Calculated properties

PET-OMat-S (machine-learned potential) predicts that As2BiGaIn3Sb (space group Cm) (remark: without LO-TO splitting) has an ω_max(Γ) of 223 cm-1.